DFT results

We ran rev-vdW-DF2 on chd adsorbed on Mo(110) precovered with 2.3 (EtCp) per nm² (1.75 nm² cell, chd: 1,3-cyclohexadiene) and found that its net Bader charge on the adsorbate is -0.95 e, its work function change on adsorption is 0.05 eV and its highest harmonic wavenumber of the adsorbate is 3107 cm-1.
We ran harmonic transition-state theory on optB88-vdW//rev-vdW-DF2 on the elementary step AlCl₃* → AlCl₂* + Cl* on RhAl(110) (Al/Rh termination, CH₂CHCH₂ precoverage 3.0 nm⁻²) (surface cell area 1.01 nm²) (remark: the same calculation in rev-vdW-DF2 missed its lab check on clean surfaces' barriers; may be too fast, as any rise to the separated fragments isn't counted) and found that its log10 of the forward rate constant in s⁻¹ (200 °C) is 4.9, its log10 of the forward rate constant in s⁻¹ (300 °C) is 6.3, its log10 of the forward rate constant in s⁻¹ (400 °C) is 7.3 and its log10 of the reaction probability per collision from the gas (300 °C, if the layer doesn't block it) is 0.0.
When the gas-phase dissociation SnCl3(hfac)⁺ → SnCl2(hfac) + Cl⁺ (hfac: hexafluoroacetylacetonato) is calculated with ωB97M-V//ωB97X-D3(BJ) (remark: not checked against measurements), the dissociation energy at 0 K is 6.50 eV.
We ran PBEsol on HSE06 geometries on a Ta_Ge center in alpha-germanium (at the measured lattice, charge -1, spin 1, about Td symmetry, nucleus: Ge with 4 Ge at 2.44 to 2.45 Å, 6.19 Å from the atom with the most spin, mean of 12 alike) (remark: the isotropic part lacks core polarization) and found that its isotropic ⁷³Ge hyperfine coupling a is -0.61 MHz and its axial ⁷³Ge hyperfine coupling b (A∥ = a + 2b) is -0.10 MHz.